First-principles data

Q: What does LAK give for Sr3Hf2SnO9 (space group P4/mmm) (at 7.5 GPa)?
A: The hole mass (harmonic mean over directions) is 1.312 m_e.

Q: What does MACE-MPA-0+D3(BJ) (machine-learned potential) give for Hf3TiO8 (space group C222) ((001) in-plane biaxial strain of +2%)?
A: The energy relative to the unstrained cell is 6.516 meV/atom and the mean in-plane stress, positive in tension is 3.860 GPa.

Task: estimate the LDA result for GaAl3N4 (space group P-43m).
Answer: mean electron effective mass 0.40 electron masses

Task: estimate the EAM (force field) result for Mo6PtAl (space group Pm-3) ([110] axis strained by +3%, remaining dimensions unchanged).
Answer: energy relative to the unstrained cell 16.16 meV/atom and uniaxial stress, positive in tension 10.53 GPa

Task: estimate the r2SCAN result for MoTa2VO8 (space group Cm) (biaxially strained by +1% in the (001) plane, cell otherwise fixed).
Answer: net magnetic moment 0.3 μB per atom

Task: estimate the PBE result for RuFe2Ni (space group P4/mmm) (at 10 GPa).
Answer: net magnetic moment 1.3 μB per atom

Task: estimate the PBEsol result for Mg2ZnO3 (space group C2/m) (biaxially strained by -3% in the (001) plane, cell otherwise fixed).
Answer: energy relative to the unstrained cell 24.19 meV/atom and mean in-plane stress, positive in tension -14.30 GPa

Q: What does PBE give for ZnCdSn4O6 (space group Cm) ((010) in-plane biaxial strain of +1.5%)?
A: The volume is 18 Å³ per atom.

Q: What does GW (G₀W₀@PBE) give for Tl5Cl4I (space group P4/mmm)?
A: The computed band gap is 3.4 eV.

Q: What does PBE give for CdSiMoO6 (space group P312)?
A: The computed band gap is 1.8 eV.

Q: What does PBEsol give for Si2CGe (space group Pm) (+2.4% uniaxial strain along [001], other dimensions held)?
A: The density of states within about 0.2 eV of the Fermi level is 0.108 states/eV per atom.

Q: What does rSCAN give for Ru?
A: The density of states within about 0.2 eV of the Fermi level is 0.796 states/eV per atom.